Simulation summary

We ran r2SCAN meta-GGA on LaPtCu [P63/mmc, No. 194] and found that its EFG V_zz (La) is -2.90 ×10²¹ V/m², its EFG asymmetry (La) is 0.00, its La quadrupolar coupling magnitude is 14.5 MHz, its highest-frequency La NQR line is 3.10 MHz, its EFG V_zz (Cu) is 7.00 ×10²¹ V/m² and its EFG asymmetry (Cu) is 0.00.
We ran r2SCAN+rVV10 on CeHBrCl [P63mc, No. 186] and found that its EFG V_zz (H) is -0.42 ×10²¹ V/m², its EFG asymmetry (H) is 0.00, its H quadrupolar coupling magnitude is 0.029 MHz, its highest-frequency H NQR line is 0.022 MHz, its EFG V_zz (Br) is 2.21 ×10²¹ V/m² and its EFG asymmetry (Br) is 0.10.
We ran r2SCAN meta-GGA on Zr2CoAs [P21/m, No. 11] and found that its EFG V_zz (Co) is 2.64 ×10²¹ V/m², its EFG asymmetry (Co) is 0.73, its Co quadrupolar coupling magnitude is 26.8 MHz, its highest-frequency Co NQR line is 5.43 MHz, its EFG V_zz (As) is 0.95 ×10²¹ V/m² and its EFG asymmetry (As) is 0.50.
When Fe2Ni7 [P-62m, No. 189] is calculated with r2SCAN meta-GGA, the EFG V_zz (Fe) is -0.33 ×10²¹ V/m² and the EFG asymmetry (Fe) is 0.00.